Computed values

Crystal, Space group, Case, Theory, Remark, Result
amorphous In2O3, -, "O atom (bonded to 4 In; 2.82 Å from the defect) at an O vacancy (charge 0; the missing O was bonded to 4 In; nearest metals In at 1.6 Å, In at 2.1 Å, In at 2.1 Å and In at 2.7 Å)", r2SCAN meta-GGA, such values missed their lab check; a learned potential made the glass; it may ionize in a larger cell, quadrupole coupling C_Q of ¹⁷O -2.46 MHz; field-gradient asymmetry η 0.38
a-Ga-Zn-O (cation ratio Ga:Zn = 1:2), -, "O atom (bonded to 4 Zn; 3.13 Å from the defect) at an O vacancy holding one H (charge +1; as H on metal; the missing O was bonded to 2 Ga and 1 Zn; nearest metals Ga at 1.8 Å, Zn at 1.9 Å, Zn at 2.5 Å, Ga at 3.2 Å and Zn at 3.6 Å)", LAK on r2SCAN geometries, such values missed their lab check; a learned potential made the glass; includes a lasting rearrangement of the glass, quadrupole coupling C_Q of ¹⁷O 3.87 MHz
single Mo adatom on the Ru(0001) surface whose outermost layer is one-quarter Zr, -, -, r2SCAN+rVV10, the added element's arrangement is assumed, distance to the nearest Ru atom (at its lowest site) 2.34 Å; height above the clean surface's outermost atom (at its lowest site) 1.31 Å; Bader charge (at its lowest site) 0.24 e; magnitude of its Hirshfeld spin moment (at its lowest site) 0.00 μB
bare (110) face of tungsten, -, "reaction HfCp(NMe2)3 → C11H22HfN3* + H* (by C-H scission; HfCp(NMe2)3 = (cyclopentadienyl)tris(dimethylamido)hafnium) at a full inhibitor layer of CF3COOH (bound by CF3COOH → C2OF3* + O* + ½ H2; 3.4 per nm²), 1.48 nm² cell", r2SCAN+rVV10, -, Bader charge of the reacting W atom at the transition state 0.42 e; Bader charge of the reacting C atom at the transition state 0.49 e; Bader charge of the reacting H atom at the transition state -0.19 e
reaction Mo(OH)* + H* → Mo* + H2O* on Mo/Si-terminated tetragonal MoSi2(110), -, -, harmonic transition-state theory on optB88-vdW//rev-vdW-DF2, "the same calculation in rev-vdW-DF2 missed its lab check on barriers; the saddle is only one stage's, and another may be higher; DFT didn't follow the whole path", "log10 of the forward rate constant in s⁻¹ (200 °C, per site at unit coverages) -3.1; log10 of the forward rate constant in s⁻¹ (300 °C, per site at unit coverages) -0.4; log10 of the forward rate constant in s⁻¹ (400 °C, per site at unit coverages) 1.5; log10 of the backward rate constant in s⁻¹ (300 °C, per site at unit coverages) 10.3"
silicon, -, "nearest-neighbor In_{Si}–Si_{i} pair, charge 0, spin 1/2, about Cs symmetry, nucleus: Si with 4 Si at 2.35 to 2.37 Å, 2.8 Å from the atom with the most spin", HSE06 hybrid DFT, probably depends on the cell's size, net spin on the atom (in its Voronoi cell) 0.011 electrons; net s spin on the atom (in its PAW sphere) 0.009 electrons; net p spin on the atom (in its PAW sphere) -0.001 electrons; net d spin on the atom (in its PAW sphere) 0.001 electrons
reaction Zn(Me-amd)* → Zn* + Me-amd* on Ir(111), -, "Me-amd: N,N'-dimethylacetamidinate", r2SCAN+rVV10//rev-vdW-DF2, the same calculation in rev-vdW-DF2 missed its lab check; no saddle was found on the path; the top lies below the separated reactants or products, energy of the proposed path's top above the adsorbed reactant -0.01 eV
"N-transfer step from adsorbed CH2N to the Co(0001) surface, CH2N* → CH2* + N*", -, -, optB88-vdW//rev-vdW-DF2, not checked against measurements, reaction energy (each species adsorbed separately) 0.20 eV
amorphous form of Ta75Si25, -, "without spin, neighbours within 0.45 Å of the summed covalent radii", r2SCAN meta-GGA, a learned potential made the glass, mean Si-Si distance 2.47 Å; mean Si-Ta distance 2.70 Å; mean Ta-Ta distance 3.13 Å
Ti(CH3CH(CH2)CH3)(CH3)Cl2 adsorbed on Al3Ti(110) terminated by a layer of Al atoms, -, -, rev-vdW-DF2, -, shortest bond from adsorbate Ti to surface Ti 2.70 Å; shortest bond from adsorbate Ti to surface Al 2.80 Å; shortest bond from adsorbate C to surface Al 2.12 Å; shortest bond from adsorbate Cl to surface Al 2.39 Å; longest Ti-C bond length within the adsorbate 2.49 Å; longest C-C bond length within the adsorbate 1.55 Å
the aqueous cleavage of the Si-N bond of Si(NHSiH3)(NH2)2-NH2 (a cluster model of silicon nitride) by OH⁻, -, "3 further explicit waters, etchant at 1 mol/L, associative path", PBE0-D3(BJ)/SMD//B3LYP-D4, this method missed its lab check; ωB97M-V's Si-N barriers are far below those from measured etch rates, "Gibbs energy barrier at 25 °C (largest rise from the reactants or any minimum reached first) 64.5 kJ/mol; log10 of the Eyring rate per bond in s⁻¹ (25 °C, 1 mol/L of etchant) 1.5"
bare TiN(100), -, "reaction Hthd → thd* + H* (by O-H scission, with the H going to the surface's N; Hthd = 2,2,6,6-tetramethyl-3,5-heptanedione (enol)), 1.78 nm² cell, gas at 10 Pa", transition-state theory on optB88-vdW//r2SCAN+rVV10, "r2SCAN+rVV10 missed its lab check on sticking probabilities; a structure isn't fully relaxed; the path was followed in a higher electronic state; the product can fall back, so it assumes a further step that takes 1 s", "log10 of the net rate per site in s⁻¹, ignoring competing reactions (150 °C) -1.5; log10 of the net rate per site in s⁻¹, ignoring competing reactions (250 °C) -1.0; log10 of the net rate per site in s⁻¹, ignoring competing reactions (350 °C) -0.6; log10 of the net rate per site in s⁻¹, ignoring competing reactions (450 °C) -1.0"
clean RuAl(110), -, "surface Ru atom (bonded to 6 Al and 4 Ru, and to F of the adsorbate; level with the adsorbate-free surface's top heavy atom) beside reacted ClF3 (split into Cl (on Al and Ru), F (on Al and Ru) and 2 × F (on Al)), coverage 1.00 per nm²", RPBE ΔSCF on r2SCAN+rVV10 geometries, "its lab check passed, but had no case like this; its calibration, in a metal, may not carry over; other products may be lower", "core-level Ru 3d5/2 binding energy (from the Fermi level, calibrated to one measured line) 278.52 eV"
gas-phase dissociative electron attachment e⁻ + WF5(OiPr) → WF5 + OiPr⁻, -, -, ωB97M-V//ωB97X-D3(BJ), not checked against measurements, thermochemical threshold energy at 0 K 2.14 eV
amorphous Y2Si2O7, -, "reaction Si-O + H2O → Si-OH + H-O of one molecule with one Si-O bond, at one 1.57 Å bond picked for a low transition state, with the attacked Si bonded to 4 O, and the leaving O to 1 Si and 1 Y at an angle of 139° to the bond", transition-state theory on r2SCAN+rVV10, "not checked against measurements; a learned potential made the glass; other bonds change too; may be several orders of magnitude too high; the search is unsure in glasses with a metal; the highest of 2 saddles; rough, as the saddle's unstable mode wasn't resolved; the attacked bond doesn't fully break; includes a lasting rearrangement of the glass; a higher saddle may lie on the way; no tunnelling or back reaction", "log10 of the rate per bond in s⁻¹ (in equilibrium with the gas at 1 bar, 25 °C) -5.2"
ScPdSn, P-62c, r2SCAN structure, LAK, -, ballistic conductance per area (across the (0001) plane) 0.264 ×10¹⁵ S/m²; ballistic conductance per area (across the (10-10) plane) 0.114 ×10¹⁵ S/m²; ballistic conductance per area (across the (11-20) plane) 0.113 ×10¹⁵ S/m²; ballistic conductance per area (across the (10-11) plane) 0.201 ×10¹⁵ S/m²
"HfO2:Si (Pca2₁, Si on 6.25% of cation sites)", -, "stress-free, one quasi-random Hf30Si2O64 cell, uniform polarization reversal with oxygen crossing the cation planes, through Pbcm", r2SCAN+rVV10, not checked against measurements, "switching barrier 191.3 meV per formula unit; energy of the reversed state relative to the start, with the dopants left in place 0.1 meV per formula unit; spontaneous polarization (half the charge switched along c) 81.0 μC/cm²"
amorphous InGaZnO4, -, "O atom (of a hydroxyl; neighbours Ga at 1.87 Å (which has 4 O), Zn at 2.09 Å (4 O), Zn at 2.09 Å (4 O); H at 1.000 Å; 1.0 Å from the defect) at interstitial H (charge +1; as a hydroxyl; nearest metals Ga at 2.5 Å, Zn at 2.5 Å, Zn at 2.5 Å, Zn at 2.6 Å and Ga at 3.0 Å), 1 eV broadening, energy scale calibrated to ZnO's measured peak", LAK with a full core hole on r2SCAN geometries, such values missed their lab check; a learned potential made the glass, onset of the O K-edge absorption (where the cross-section reaches 0.25 Mb) 534.38 eV; centroid of the O K-edge absorption (over 528 to 548 eV) 539.65 eV; peak energy of the O K-edge absorption (the only peak) 539.4 eV
aqueous oxidation of the Si-Si bond of SiH(OSiH3)(SiH3)-SiH3 (a cluster model of silicon's native oxide) by HO2⁻, -, "3 further explicit waters, etchant at 1 mol/L, multistep oxidation", LC-ωPBE-D3(BJ)/SMD//B3LYP-D4, this method missed its lab check, "Gibbs energy barrier at 25 °C (largest rise from the reactants or any minimum reached first) 36.7 kJ/mol; log10 of the Eyring rate per bond in s⁻¹ (25 °C, 1 mol/L of etchant) 6.4"
the reaction SiCl4* → SiCl3* + Cl* on Si-terminated C54-TiSi2(111), -, -, r2SCAN+rVV10//rev-vdW-DF2, not checked against measurements, reaction energy (each species adsorbed separately) -0.60 eV
a-InGaZnO (In:Ga:Zn = 3:2:1), -, "In atom (bonded to 5 O; 3.48 Å from the defect) at an O vacancy (charge 0; the missing O was bonded to 2 In and 2 Ga; nearest metals In at 2.1 Å, In at 2.1 Å, Ga at 2.1 Å, Ga at 2.4 Å and In at 3.5 Å)", r2SCAN meta-GGA, not checked against measurements; a learned potential made the glass; with the core hole its sign may differ, initial-state In 1s binding-energy shift (relative to its element's mean in the defect-free film) -0.26 eV; initial-state In 1s binding-energy shift (relative to the same atom without the defect) -0.02 eV
gas-phase reaction Al(EtCp) → AlH + cyclo[C(CHCH3)CHCHCHCH], -, -, transition-state theory on ωB97M(2)//PBE0-D3(BJ) with Lindemann falloff, the same calculation in ωB97M-V missed its lab check on main-group rates; the saddle lies below the separated products, "log10 of an upper bound on the rate constant in s⁻¹ (300 °C, in 100 Pa of N2) -8.7"
gaseous SrCp, -, name: (cyclopentadienyl)strontium, binary-encounter-Bethe (BEB) theory on Hartree-Fock orbitals with an ωB97M-V threshold, not checked against measurements, peak total electron-impact ionization cross section 16.4 Å²; electron energy at the peak of the ionization cross section 55 eV
freestanding (100)-oriented nonpolar Pbcn ZrO2 thin film with a thickness of 6 cation layers, -, "indexed on a 5.0 × 5.6 × 5.2 Å cell, with 1 H2O taken up on each face per 29 Å² cell", HSE06 on r2SCAN+rVV10 geometries, this method missed its lab check; the Pbcn crystal isn't quite a minimum; sensitive to the arrangement of H; the k-mesh can miss a band edge, "ionisation energy (from the bulk band edge, mean of both faces) 8.06 eV"
O vacancy in an m-HfO2(001) stack contacted on both sides by TiN(111) electrodes, -, "0.9 Å from the electrode's outer plane at interface 2, at a site bonded to 1 Hf + 3 Ti, 6.3×10¹³ per cm²", HSE06 hybrid DFT, one site in one model; far spins add noise; not checked against measurements, "formation energy at the electrode's Fermi level (against O2 molecules) 4.99 eV; scavenging energy to move this site's O into the electrode (negative if favourable) (on an inner site of the electrode's N, which is pushed towards the interface or into it) 5.17 eV; scavenging energy to move this site's O into the electrode (negative if favourable) (in a vacancy of N that the electrode already has) 0.67 eV; energy to move this site's O to the nearer interface (negative if favourable) -0.35 eV"
isolated neutral I–Pt atom pair, -, "lowest electronic state found, head-on collision, by centre-of-mass energy", scalar-relativistic CCSD(T), "not checked against measurements; lacks spin-orbit coupling, which matters here", distance of closest approach (at 1 eV) 1.944 Å; distance of closest approach (at 3 eV) 1.874 Å; distance of closest approach (at 10 eV) 1.725 Å; distance of closest approach (at 30 eV) 1.528 Å; distance of closest approach (at 100 eV) 1.273 Å
alpha-quartz SiO2, P3221, "Ga on Si's site next to interstitial H, charge -1, spin 1/2, about C1 symmetry, nucleus: O with 2 Si at 1.60 Å, 2.89 Å from the atom with the most spin", HSE06 hybrid DFT, this charge is never the stable one, net p spin on the atom (in its PAW sphere) 0.034 electrons
bare (0001) surface of α-Al2O3, -, "ordered monolayer of the alcohol C18H38O (R-OH → RO* + H*, R = octadecyl, H* on a surface anion), 5.11 molecules per nm², 1 per cell", rev-vdW-DF2, this kind of calculation missed its lab check; such changes were mostly too negative, "change in work function on coating (the step in the vacuum level, with no band bending) 0.90 eV"
"rearranged, initially bare monoclinic HfO2(001) surface in which 0.9 O atoms per nm² have each been replaced by 2 Br", -, "reaction O(surface) + Br2(g) → 2 Br(surface) + 1/2 O2(g), 1.05 nm² cell", RPBE//r2SCAN+rVV10, not checked against measurements, mean reaction energy (from zero up to this coverage) -0.62 eV
LaRh3, P63/mmc, r2SCAN structure, r2SCAN meta-GGA, -, ballistic conductance per area (across the (0001) plane) 0.465 ×10¹⁵ S/m²; ballistic conductance per area (across the (10-10) plane) 0.560 ×10¹⁵ S/m²; ballistic conductance per area (across the (11-20) plane) 0.585 ×10¹⁵ S/m²; ballistic conductance per area (across the (10-11) plane) 0.565 ×10¹⁵ S/m²
adsorbate-free Mo (110) facet, -, "C atom (bonded to 2 H, C and Ga, and to Mo of the surface; one of 2 alike) of intact adsorbed GaEt3, coverage 0.89 per nm²", RPBE ΔSCF on r2SCAN+rVV10 geometries, "its lab check passed, but had no case like this; at best metastable, as a reacted form is lower", "core-level C 1s binding energy (from the Fermi level, calibrated to one measured line) 283.77 eV"
adsorbate-free Rh (111) facet, -, "N atom (in NH2; bonded to 2 H, and to 2 Rh of the surface; one of 2 alike) of the adsorbed product of the step N2H4 → NH2* + NH2* (N2H4 dissociates at its N-N bond), coverage 1.01 per nm²", r2SCAN ΔSCF on r2SCAN+rVV10 geometries, not checked against measurements; the product may have lower forms, "core-level N 1s binding-energy shift (relative to N bonded to 2 H and N in gaseous N2H4, after adding the adsorbate-free surface's work function) -2.78 eV; initial-state part of the N 1s shift (relative to N bonded to 2 H and N in gaseous N2H4, after adding the adsorbate-free surface's work function) 1.66 eV; final-state (screening) part of the N 1s shift (relative to N bonded to 2 H and N in gaseous N2H4, after adding the adsorbate-free surface's work function) -4.44 eV"